Crystal, Case, Functional, Remark, Result
aqueous Si-Si cleavage reaction between HF and the Si(OH)₃-SiH₃ cluster model of silicon, "no further explicit waters, etchant at 1 mol/L, direct path with no adduct", B3LYP-D4/C-PCM, this method missed its lab check, free-energy increase ΔG at 25 °C between the two states identified by ωB97M-V as setting the barrier 168.9 kJ mol⁻¹
amorphous In-Ga-Zn-O (In:Ga:Zn = 1:3:2), "O atom (bonded to 3 Ga; 2.88 Å from the defect) at an O vacancy (charge +2; the missing O was bonded to 1 In and 2 Ga; nearest metals Ga at 2.3 Å, In at 2.3 Å, Ga at 2.8 Å, Ga at 3.2 Å and Ga at 3.2 Å)", DFT (r2SCAN), "not checked against measurements; a learned potential made the glass; without the cell's charged background, about 0.2 eV higher per unit of positive charge; with the core hole its sign may differ", "ΔEB(O 1s, initial state) with respect to the pristine-film O average 0.88 eV; initial-state ΔBE(O 1s) vs. the same atom without the defect 0.14 eV"
amorphous HfO2 with 6.7 OH per nm², "reaction O-H* + Hf(MeCp)2Me2 → O-Hf(MeCp)Me2* + MeCpH (Hf(MeCp)2Me2 = dimethylbis(methylcyclopentadienyl)hafnium) at a full inhibitor layer of butanethiol (bound by BuSH + OH* → C4H9S* + H2O; 3.3 per nm²), less one molecule per cell,, 1.19 nm² cell", HSE06-D3(BJ)//r²SCAN+rVV10, not checked against measurements; one patch of a glass that a learned potential made, reaction energy from the separated reactants to the adsorbed products -1.08 eV
amorphous In-Ga-Zn-O (In:Ga:Zn = 2:2:1), "In atom (with a share of the trapped electrons; neighbours O at 2.15, 2.15, 2.28, 2.40 and 2.59 Å; nearest metal In at 2.90 Å; 2.73 Å from the defect) at interstitial H (charge -1; as a hydroxyl; nearest metals In at 2.6 Å, In at 2.6 Å, In at 2.7 Å, Ga at 2.8 Å and In at 2.8 Å)", DFT (r2SCAN), "such values missed their lab check, which had only other elements; a learned potential made the glass; it may ionize in a larger cell; metals trap two of the electrons, and in HSE06 such forms are almost never as stable as charge +1", indium-115 quadrupolar coupling C_Q 303 MHz; η (EFG) 0.21